Computed values

| formula | space group | theory | shortest Ag–neighbor distance in the first coordination shell [Å] | maximum first-shell Ag–neighbour separation r_max [Å] |
|---|---|---|---|---|
| Mo2AlAgO8 | No. 3 | DFT-PBE | 2.224 | 2.397 |
| Lu4Ag2LiCuS8 | Cm | DFT-PBEsol | 2.422 | 2.548 |
| Ag2CO3 | No. 11 | DFT-PBEsol | 2.179 | 2.422 |